Compound  Symmetry  Case  Functional  Result
thortveitite-type Sc2Ge2O7  C2/m  V substituting for Ge, 1 in 6  HSE06  unit cell dimension a 6.493 Å; b 8.761 Å; unit-cell edge length c 4.941 Å; average of the 4 shortest interatomic distances from the doping site 1.793 Å; atomic volume change ΔΩ/Ω_0 0.186 %
Co5Ir4  I4/mmm  -  r2SCAN+rVV10  density of states within about 0.2 eV of the Fermi energy 1.089 states/eV per atom; degree of spin polarisation around E_F -27.14 %; largest atomic spin magnetic moment 1.911 Bohr magnetons